First-principles data

AlIn5Ga6O18 [P1] / r²SCAN / cell volume per atom: 15.3 Å³/atom
Ni10PbSiAs2 [I4/mmm] / r²SCAN / cell volume per atom: 12.4 Å³/atom